Simulation summary

CuNbGe (Pnma, orthorhombic); r2SCAN; permittivity at 633 nm (ε1) 7.2; permittivity at 633 nm (ε2) 21
Nb4NiGe (P4/mcc); r2SCAN; permittivity at 633 nm (ε1) 0.18; permittivity at 633 nm (ε2) 30
GaY2Si2 (P4/mbm, tetragonal); r2SCAN; permittivity at 633 nm (ε1) 6.2; permittivity at 633 nm (ε2) 23
Co4Mn (I4/m, tetragonal); r2SCAN; permittivity at 633 nm (ε1) -4.6; permittivity at 633 nm (ε2) 23